Calculated properties

tetragonal KNiGe (space group P4/nmm, tetragonal) by r2SCAN+rVV10 → incompressibility 26 GPa
triclinic Cs<sub>2</sub>InGaF<sub>6</sub> (space group P1, triclinic) by r²SCAN → average volume per atom 20.7 Å³/atom
Os2As2TeSe (space group P21) by r2SCAN+rVV10 → magnetic moment per atom 0.00 Bohr magnetons per atom
orthorhombic SrNi<sub>4</sub>B (space group Pnma, orthorhombic), (011) surface, NSP calculation by r²SCAN → vacuum work function 2.42 eV